DFT results

[r²SCAN shifted to the HSE06 gap] Na5PaS5 (C2/m, no. 12): refractive index at long wavelengths = 2.06, electronic permittivity = 4.24, refractive index at 589 nm = 2.18, birefringence at long wavelengths = 0.012, birefringence at 589 nm = 0.039, Abbe number = 10
[r²SCAN+U shifted to the HSE06 gap] Cs2ZnMnF6 (Fm-3m): refractive index at long wavelengths = 1.59, electronic permittivity = 2.53, refractive index at 589 nm = 1.60, Abbe number = 75, onset of direct absorption at 1 per μm = 6.47 eV, computed onset above band gap = 1.21 eV
[r²SCAN shifted to the HSE06 gap] Ba2CrTaS6 (Fm-3m, no. 225): refractive index at long wavelengths = 3.22, electronic permittivity = 10.3, refractive index at 589 nm = 4.05, onset of direct absorption at 1 per μm = 1.67 eV, computed onset above band gap = 0.41 eV, onset of direct absorption at 10 per μm = 1.85 eV
[r²SCAN+rVV10 shifted to the HSE06 gap] Mg5Te4Se (P3m1): refractive index at long wavelengths = 2.24, electronic permittivity = 5.03, refractive index at 589 nm = 2.37, birefringence at long wavelengths = 0.024, birefringence at 589 nm = 0.034, onset of direct absorption at 1 per μm = 3.04 eV